DFT results

When SrMoS3 (Pm-3m, cubic) is calculated with HSE, the volume per atom is 21.1 Å³ per atom.

When ScIr2Co (P4/mmm, tetragonal) is calculated with LDA, the volume per atom is 13.6 Å³ per atom.

When Rb2MoOCl5 (I4mm, tetragonal) is calculated with PBEsol+U+SOC, the largest single-site spin moment (m_max) is 1.004 μB and the largest single-atom μ_orb (magnitude) is 0.043 μB.

We ran HSE12s on L10 TiRh (-1.5% uniaxial strain along [001]) and found that its Fermi-surface average of vF is 5.459 10⁵ m/s.

When NaMoIn2F6 (Fm-3m, cubic) is calculated with mBJ, the largest single-site spin moment (m_max) is 2.611 μB.

When AlAg3 (Pm-3m) is calculated with WC, the average DOS within approximately ±0.2 eV of the Fermi level is 0.296 states/eV per atom and the Fermi-surface average of vF is 11.95 10⁵ m/s.

When PbCa2CuSi2O8 (P-3m1) (on the lattice of BaCa2CuSi2O8) is calculated with r²SCAN, the total magnetic moment per atom is 0.07 Bohr magnetons per atom.

When LaBi2O4Cl (P4/mmm) is calculated with GGA-PBEsol, the ΔEf is -2.05 eV atom⁻¹.